According to harmonic transition-state theory on RPBE//rev-vdW-DF2, the surface reaction CHCHCCHC(ads) → CHCCCHC(ads) + H(ads) on C49-TiSi2(021) with Si termination (lattice parameters a < c < b) (remark: the saddle has no imaginary mode on a rigid slab) has a log10 of the forward rate constant in s⁻¹ (200 °C) of -5.2, a log10 of the forward rate constant in s⁻¹ (300 °C) of -1.9 and a log10 of the forward rate constant in s⁻¹ (400 °C) of 0.5.
At the harmonic transition-state theory on rev-vdW-DF2 level, the reaction MoO2I2* + Al* → MoO2I* + AlI* on Mo(321) (remark: this method missed its lab check on barriers) shows a log10 of the forward rate constant in s⁻¹ (200 °C, per site at unit coverages) of 7.3, a log10 of the forward rate constant in s⁻¹ (300 °C, per site at unit coverages) of 8.1, a log10 of the forward rate constant in s⁻¹ (400 °C, per site at unit coverages) of 8.7 and a log10 of the backward rate constant in s⁻¹ (300 °C, per site at unit coverages) of 9.7.